## Si2 Ti1 [Cmcm, No. 63], freestanding 1.14 nm (110) film, 20 atomic planes thick, silicon outermost on each side, initially 0.40 Å from the silicon plane beneath, conduction along [001] at 300 K
PBEsol on rescaled r2SCAN geometries results
remark: not checked against measurements
ballistic conductance per unit width: 3.89 G₀/nm
ballistic conductance normalised to cross-sectional area: 0.267 ×10¹⁵ S/m²
area-normalized ballistic conductance relative to bulk: 0.696
σ/σ_bulk (same constant τ): 0.356